Calculated properties

- bare Si(001) slab with the (2×1) reconstruction, band of the Si-H stretch of SiH bonded to two Si and Sn (one mode per cell) at the reacting site after the step SiH4(g) → SiH3* + H* (at the two atoms of one dimer (bare Si and bare Sn)), simulation cell of 2.4 nm²: r2SCAN+rVV10 (remark: the product may have lower forms) mean bond distance of the stretching bonds 1.492 angstrom, interatomic force constant along the bond axis, from the Cartesian Hessian 16.2 eV/Å²
- alpha-cristobalite SiO2 (101) surface carrying 4.9 × 10¹⁴ single silanols/cm², band of the antisymmetric Si-O stretch of O bonded to C and Si (mixed with the skeletal bend at Si bonded to C and three O; one mode per cell) at the reacting site after the step O-H* + Si(nPr)(OMe)3 → O-Si(nPr)(OMe)2* + MeOH, simulation cell of 1.6 nm²: r2SCAN+rVV10 (remark: the product may have lower forms) mean bond distance of the stretching bonds 1.641 angstrom, interatomic force constant along the bond axis, from the Cartesian Hessian 23.6 eV/Å², share of the assigned vibration in the band 31 %